## TiMoS4 (space group P-6m2), neutral S vacancy defect (VS) (next to 3 Mo), 24-atom simulation cell, with respect to the elemental phases
PET-MAD-S 1.6 (machine-learned potential) results
remark: doubtful: it includes the strain energy of another functional's geometry
formation energy E_f: 3.1 eV